[r2SCAN] alpha-copper(II) diphosphate [C2/c], neutral vacant P site (Va_P), under phosphorus-rich conditions: formation energy = 11.01 eV
[r2SCAN] intermetallic NdAuSn [P63mc], (0001) surface, terminated by half a layer of Nd over Sn: work function = 2.57 eV
[r2SCAN] Magnéli phase Ti5O9, (1 2 1) surface, terminated by half a layer of O over half a layer of O and O: outer atoms move out from slab middle (O) = -0.16 Å
[r2SCAN] Zr5Si2Te [I4/mcm], (1 0 1) surface, terminated by Si over Zr: work function = 3.91 eV